Computed values

RPBE predicts that a 3-atom Au cluster on Co(0001) (lowest flat-lying form) has a shortest Au-Au distance within the cluster of 2.78 Å, a shortest distance to a surface Co atom of 2.58 Å, a net Bader charge on the cluster of -0.81 e, a net Hirshfeld spin moment on the cluster of 0.3 μB and an adhesion energy against the free cluster frozen in this shape (positive if bound) of 4.95 eV.
HSE06-D3(BJ)//r2SCAN+rVV10 predicts that the reaction BCl* → B* + Cl* (decomposition of an adsorbed fragment; the group's Cl moves to a surface Si atom that is bonded to its site) bridging neighbouring atoms of two dimers in one row (Si and Si) on otherwise adsorbate-free Si(001)-(2×1) (2.36 nm² supercell) (remark: not checked against measurements; a state with two lone dangling bonds may have a lower, spin-polarized form; the surface rearranged as it relaxed) has a reaction energy of 0.32 eV.
HSE06-D3(BJ)//r2SCAN+rVV10 gives the reaction CH3Cl(g) → CH3* + Cl* (dissociative adsorption) at two neighbouring top atoms (bare C and bare C) on otherwise H-covered (000-1) surface of 4H-SiC (0.98 nm² supercell) (remark: not checked against measurements) an adsorption energy before reaction (negative if bound) of -0.35 eV and a reaction energy (from the separated reactants to the product) of -3.75 eV.
B2GP-PLYP-D3(BJ)//ωB97X-D3(BJ) predicts that the gas-phase dissociative ionization e⁻ + Si(allyl)Cl3 → Si(allyl)Cl2⁺ + Cl + 2 e⁻ (remark: not checked against measurements) has a thermochemical threshold energy at 0 K of 11.72 eV.
r2SCAN on HSE06 geometries predicts that a Cu(Al) center in α-Al₂O₃ (Q = 0, S = 1, ~C3) has a net spin on all the Al atoms of 0.00 electrons, a net spin on all the Cu atoms of 1.02 electrons and a net spin on all the O atoms of 0.98 electrons.
LAK on r2SCAN geometries predicts that an In atom (bonded to 6 O; 3.98 Å from the defect) at an O vacancy holding one H (charge +1; as H on metal; the missing O was bonded to 2 In and 1 Ga; nearest metals In at 2.0 Å, In at 2.2 Å, Ga at 2.9 Å, In at 3.3 Å and In at 3.9 Å) in amorphous In-Ga-Zn oxide (In:Ga:Zn = 4:1:1) (remark: such values missed their lab check, which had only other elements; a learned potential made the glass; includes a lasting rearrangement of the glass) has a quadrupole coupling C_Q of ¹¹⁵In of 242 MHz.
r²SCAN predicts that an O atom (bonded to 2 In and 1 Zn; 3.15 Å from the defect) at an O vacancy holding one H (charge -1; as H on metal; the missing O was bonded to 2 In and 1 Zn; nearest metals In at 1.9 Å, In at 2.0 Å, In at 2.6 Å, Ga at 3.2 Å and Ga at 3.3 Å) in amorphous InGaZnO4 (cooled at 270 K/ps) (remark: such values missed their lab check; a learned potential made the glass; metals trap two of the electrons, and in HSE06 such forms are almost never as stable as charge +1; includes a lasting rearrangement of the glass) has a quadrupole coupling C_Q of ¹⁷O of 4.08 MHz and a field-gradient asymmetry η of 0.47.
rev-vdW-DF2 predicts that Ti(N(CH3)2)2Cl adsorbed on N/Ti-terminated TiN(100) has a shortest bond from adsorbate Ti to surface N of 1.96 Å, a shortest bond from adsorbate Ti to surface Ti of 2.73 Å, a shortest bond from adsorbate N to surface Ti of 2.28 Å, a shortest bond from adsorbate Cl to surface Ti of 2.77 Å, a longest Ti-N bond length within the adsorbate of 2.03 Å and a longest C-N bond length within the adsorbate of 1.47 Å.
r2SCAN-D4//ωB97X-D3(BJ) predicts that the gas-phase dissociation Mo(EtCp)H2 → MoH2 + EtCp (remark: not checked against measurements) has a bond dissociation energy at 0 K of 3.21 eV.
r2SCAN on r2SCAN+rVV10 geometries gives an N atom (in C9H24HfN3; bonded to 2 C and Hf, and to Hf of the surface; one of 2 alike) of the adsorbed product of the step O-H* + Hf(NEtMe)4 → O-Hf(NEtMe)3* + HNEtMe on OH-terminated m-HfO₂(-111) (terminal OH: 2.3 nm⁻², bridging OH: 2.3 nm⁻²) (adsorbed at an areal density of 0.76/nm²) (remark: the product may have lower forms) a Bader charge of N (ground state) of -1.28 e, a Bader charge of N (with the core hole, counting its charge) of -1.20 e, an adsorbate's gain of Bader electrons with the core hole (which overstates the charge transfer) of 0.22 and a range of the initial-state N 1s shifts over the like atoms (highest less lowest) of 0.13 eV.
RPBE ΔSCF on r2SCAN+rVV10 geometries predicts that a surface Al atom (bonded to 6 Ni and 2 Al, and to 2 F of the adsorbate; 0.3 Å above the adsorbate-free surface's top heavy atom) beside reacted F2 (split into 2 × F (on Al)) on bare, unpassivated (110) NiAl (adsorbed at an areal density of 1.08/nm²) (remark: its lab check passed, but had no case like this; other products may be lower) has a core-level Al 2p3/2 binding-energy shift (relative to the substrate's own line) of 1.14 eV.
HSE06-D3(BJ) on r2SCAN+rVV10 geometries predicts that a defect-free freestanding 1H-MoS₂ monolayer with one Ar atom on it (remark: r2SCAN+rVV10 missed its lab check on the few such cases measured; partly strain, at r2SCAN+rVV10's lattice constant) has an energy relative to the free gas (at the transition state for passing through) of 13.40 eV and a barrier to pass through the sheet from its physisorption well of 13.53 eV.
ωB97M-V/SMD//B3LYP-D4 gives the second transition state in the aqueous cleavage of the Si-Si bond of Si(OH)3-SiH3 (a cluster model of silicon) by HF with H3O⁺ (3 further explicit waters, etchant at 1 mol/L, its parts already together, associative path; at this point: Si-Si breaks and 2 H transfers) a Si-Si Wiberg bond order (bond to the leaving group) of 0.15, an intrinsic atomic orbital charge on the central Si of 1.96 e and an intrinsic atomic orbital charge on the leaving Si of -0.29 e.
HSE06 on r2SCAN geometries gives an In atom (bonded to 5 O; 3.87 Å from the defect) at an O vacancy (charge 0; the missing O was bonded to 2 In, 1 Ga and 1 Zn; nearest metals In at 1.7 Å, Zn at 1.9 Å, In at 2.5 Å, Ga at 2.6 Å and Zn at 3.5 Å) in non-crystalline In–Ga–Zn oxide with [In]:[Ga]:[Zn] = 4:2:3 (remark: such values missed their lab check, which had only other elements; a learned potential made the glass; it may ionize in a larger cell) a quadrupole coupling C_Q of ¹¹⁵In of -281 MHz.
LAK on r2SCAN geometries gives the P63mc phase of ZnO incorporating 2.6×10²¹ I atoms per cm³ in place of 6.25% of its O atoms (neutral dopants arranged periodically, fixed undoped r2SCAN cell, without spin-orbit interaction) (remark: the same calculation in HSE06 missed its lab check; the Fermi level is uncertain) a Fermi level above the valence band edge of 2.924 eV and a rise of the absorption edge of 1.687 eV.
r2SCAN-D4//PBE0-D3(BJ) predicts that the gas-phase reaction Y(MeCp)3 + NH3 → Y(MeCp)2(NH2) + MeCpH (remark: not checked against measurements; the saddle lies below the separated products; the barrier from the reactants' complex may be much higher) has an activation enthalpy at 298 K (one step, from separated reactants) of 37.2 kJ/mol.